r²SCAN predicts that Ca2SbO2Se2 (C2/m) has a mean Bader basin volume V_Bader of Ca of 13.4 Å³, a mean Bader basin volume V_Bader of Sb of 16.3 Å³, a mean Bader basin volume V_Bader of O of 14.9 Å³ and a mean Bader basin volume V_Bader of Se of 33.7 Å³.
r²SCAN+U+rVV10 predicts that Na2CuMnI6 (R3) has a magnetic moment on the copper atom of -0.21 μB and a magnetic moment on the manganese atom of 4.45 μB.
r²SCAN+rVV10 gives CsLiOsCl6 (P312) a distance between the nearest osmium and chlorine atoms of 2.34 Å, a distance between the nearest lithium and chlorine atoms of 2.51 Å and a distance between the nearest cesium and chlorine atoms of 3.41 Å.
r²SCAN predicts that LaPdIn2 (Cmcm) has an average net Bader charge per La atom of 1.42 e, an average net Bader charge per Pd atom of -1.10 e and an average net Bader charge per In atom of -0.16 e.
r²SCAN gives Co2Pt (I4/mmm) a volume-normalised absorption cross-section of a small spherical particle in water over 400–700 nm of 13 μm²/μm³ and a volume-normalised absorption cross-section of a small spherical particle in water over 700–1350 nm of 3.1 μm²/μm³.
r²SCAN+rVV10 predicts that DyH2I (R-3m) has a distance between the nearest dysprosium and hydrogen atoms of 2.21 Å and a distance between the nearest dysprosium and iodine atoms of 3.09 Å.
r²SCAN+U predicts that MgCrF5 (P2_1/c) has a m_h* (4° from a*) of 7.9 m_e, a b-axis hole effective mass of 9.3 m_e and a m_h at 4° to [001] of 36 m_e.
r²SCAN predicts that ScPd8In2 (C2/m) has a N_3d(E_F) of Sc in states/(eV·Sc atom) of 0.46, a N_4d(E_F) of Pd in states/(eV·Pd atom) of 0.28, a N_5s(E_F) of In in states/(eV·In atom) of 0.097 and a N_5p(E_F) of In in states/(eV·In atom) of 0.39.